Computed values

Within rev-vdW-DF2//r2SCAN+rVV10, AlCl3 adsorbed on SiOCH, modeled as methylated amorphous SiO2 with 2.8 Si-CH3 and 1.4 OH per nm² (simulation cell cross-section 1.45 nm²) (remark: not checked against measurements; one patch of a glass that a learned potential made; the slab may have a lower form) is found to have an adsorption energy of the intact molecule, negative when bound of -1.24 eV.